the gas-phase oxidative addition CuI + SiH2Cl2 → Cu(SiH2Cl)ClI / ωB97X-D3(BJ) / net charge on the Cu atom in reactant 1 by Hirshfeld partitioning: 0.36 e / internuclear distance of the reacting Si–Cl bond in the second reactant: 2.04 Å / MBO of the reacting Si–Cl bond in reactant 2: 1.18 / Si Hirshfeld charge (reactant 2): 0.35 e